Computed values

According to hybrid DFT (HSE06), V7PbAl4C4 (P-6m2) (middle pair) (remark: doubtful: it includes the strain energy of another functional's geometry) has an interaction energy of the pair (negative for attraction) of 0.298 eV.
At the DFT (r2SCAN) level, In<sub>7</sub>CdP<sub>4</sub>As<sub>3</sub>Sb (P1, No. 1) (middle dopant–dopant configuration) (remark: doubtful: the cells may differ in a second way, such as a distortion that only some of them made, so their differences needn't come from the stated change) shows an interaction energy of the pair (negative for attraction) of 0.096 eV.
At the PET-OMat-S (machine-learned potential) level, PtCo<sub>2</sub>Ni<sub>2</sub>Fe<sub>11</sub> (P1, No. 1) (near pair) shows an interaction energy of the pair (negative for attraction) of -0.072 eV.
At the hybrid DFT (HSE06) level, Pd<sub>6</sub>IrCo<sub>5</sub> (Cm, No. 8) (near pair) (remark: doubtful: it includes the strain energy of another functional's geometry) shows an interaction energy of the pair (negative for attraction) of -0.188 eV.
According to DFT (LDA), CdZn<sub>15</sub>S<sub>10</sub>Te<sub>6</sub> (P3m1, No. 156) (dopants far apart) (remark: doubtful: it includes the strain energy of another functional's geometry) has an interaction energy of the pair (negative for attraction) of -0.047 eV.
According to CHGNet 0.3.0 (machine-learned potential), Re<sub>2</sub>Hf<sub>13</sub>Te<sub>10</sub> (C2/m, No. 12) (middle dopant–dopant configuration) (remark: doubtful: it includes the strain energy of another functional's geometry) has an interaction energy of the pair (negative for attraction) of 0.028 eV.
According to HISS, Pd<sub>25</sub>Nb<sub>9</sub>Ge<sub>2</sub> (C2, No. 5) (dopants far apart) (remark: doubtful: it includes the strain energy of another functional's geometry) has an interaction energy of the pair (negative for attraction) of 1.074 eV.
According to optB86b-vdW, BiSc<sub>7</sub>Te<sub>2</sub>Se<sub>2</sub> (P1, No. 1) (near pair) (remark: doubtful: it includes the strain energy of another functional's geometry) has an interaction energy of the pair (negative for attraction) of -0.852 eV.